Calculated properties

Task: estimate the HSEsol result for a Ti$_6$C$_2$O(001) slab (P4$_2$/mnm, #136) (9.2 Å film) (remark: doubtful: it includes the strain energy of another functional's geometry).
Answer: surface energy per unit area 3.53 J/m²